Computed values

Crystal, Symmetry, Functional, ΔHf [eV atom⁻¹]
MnWMoO6, "Pc, no. 7", r²SCAN+U, -2.12
Sr5Cr4O9, "Immm, no. 71", DFT-r2SCAN, -2.58
CaBe13, "Fm-3c, no. 226", r²SCAN+rVV10, -0.11
EuPdO2, "P4/mmm, no. 123", DFT-r2SCAN, -1.95